low-temperature LaIr2Si2, (001) slab by r²SCAN => WF 2.28 eV
Pt2Ga3 in No. 194, (0001) slab by GGA-PBEsol => WF 4.06 eV
Ta2WSb in No. 131, (110) slab by r2SCAN+rVV10 => WF 4.17 eV
Sn4Sb in No. 88, (123) slab by r²SCAN => WF 4.30 eV
Zr2MoN2 in No. 129, (001) slab by GGA-PBEsol => WF 1.80 eV
Ni3Pt7 in C2/m, (310) surface by r²SCAN => WF 5.18 eV
Ti4Nb3Al in No. 229, (211) slab by r²SCAN => WF 3.94 eV
Fe3Ni in No. 123, (111) slab by r²SCAN => WF 4.80 eV
KHg2 in No. 74, (112) slab by r²SCAN => WF 2.78 eV
NaHf2BO2 in P-3m1, (0001) surface by r²SCAN => WF 2.52 eV
Ba2HgTaO6 in No. 225, (110) slab by r2SCAN+rVV10 => WF 6.00 eV
CoNiBe2 in No. 123, (102) slab, non-spin-polarized by r²SCAN => WF 5.03 eV
Pd3PtZn4 in I4/mmm, (101) surface by r²SCAN => WF 4.40 eV
KGaAl2SnP4 in R3m, (11-20) surface by r2SCAN+rVV10 => WF 4.41 eV
TaV3B6 in No. 38, (110) slab by r²SCAN => WF 4.52 eV
Ta2Nb6O in No. 139, (101) slab by r²SCAN => WF 4.44 eV
In9O8 in No. 225, (100) slab by r²SCAN => WF 4.53 eV
Sn2Sb in I41/amd, (301) surface by r2SCAN+rVV10 => WF 4.22 eV
cobalt(IV) oxide in No. 60, (221) slab by r²SCAN => WF 6.47 eV
LiAu2Sn in Fm-3m, (311) surface by r²SCAN => WF 4.32 eV
AcMg2In in No. 225, (311) slab by GGA-PBEsol => WF 3.22 eV
ScPtAl in Pnma, (100) surface by r²SCAN => WF 3.02 eV
LiNb6Ir in No. 200, (111) slab by r²SCAN => WF 3.54 eV
CuMnS2 in I-42d, (102) surface by r²SCAN => WF 5.70 eV